Computed values

With PBE0-D3(BJ), we obtain for the gas-phase reaction BiMe2Cl → BiMe2 + Cl a d(Bi-Cl) to the leaving ligand in the reactant of 2.463 angstrom, a sum of Wiberg-Mayer bond orders to the leaving ligand of 0.79, a relaxed force constant of the bond that breaks of 182 N/m, a q$_{Bader}$(LG), reactant (LG = leaving group) of -0.58 e and an electronic dissociation energy to unrelaxed fragments of 344 kJ/mol.